Computed values

formula; symmetry; theory; volume [Å³/atom]
CuPt-ordered GaP₀.₅As₀.₅; R3m; SevenNet-l3i5 (machine-learned potential); 22.1